{"formula": "GeNbSi3Ti3", "sg": "#6", "case": "+2% [100] uniaxial strain", "xc": "PBEsol", "distance from Ti to its farthest first-shell neighbor [Å]": 3.132, "average lateral strain [%]": -0.416}
{"formula": "PtSi2Ti", "sg": "#11", "case": "(001) in-plane biaxial strain of +0.75%", "xc": "PBEsol", "distance from Ti to its farthest first-shell neighbor [Å]": 2.978, "out-of-plane strain ε⊥ for the (001) orientation [%]": -0.756}
{"formula": "C4NbTi3", "sg": "#47", "case": "(001) in-plane biaxial strain of -2.4%", "xc": "PBEsol", "distance from Ti to its farthest first-shell neighbor [Å]": 2.176, "out-of-plane strain ε⊥ for the (001) orientation [%]": 1.409}
{"formula": "Ti3NbSi2Ge2", "sg": "Pmmm", "case": "at 4 GPa", "xc": "r2SCAN", "distance from Ti to its farthest first-shell neighbor [Å]": 2.948, "dilatation ΔV/V [%]": -2.823}
{"formula": "orthorhombic perovskite BTO", "case": "(001) in-plane biaxial strain of -1.6%", "xc": "PBEsol", "distance from Ti to its farthest first-shell neighbor [Å]": 2.152, "out-of-plane strain ε⊥ for the (001) orientation [%]": 0.896}
{"formula": "Mg3O7Ti2", "sg": "#36", "case": "(001) in-plane biaxial strain of +2.4%", "xc": "PBEsol", "distance from Ti to its farthest first-shell neighbor [Å]": 2.053, "out-of-plane strain ε⊥ for the (001) orientation [%]": -1.680}
{"formula": "NbO8TiV2", "sg": "#65", "case": "(100) in-plane biaxial strain of +1.2%", "xc": "r2SCAN", "distance from Ti to its farthest first-shell neighbor [Å]": 1.973, "out-of-plane strain ε⊥ for the (100) orientation [%]": -0.391}
{"formula": "O8SiTi3", "sg": "#10", "case": "(001) in-plane biaxial strain of -1.2%", "xc": "PBEsol", "distance from Ti to its farthest first-shell neighbor [Å]": 2.012, "out-of-plane strain ε⊥ for the (001) orientation [%]": 1.378}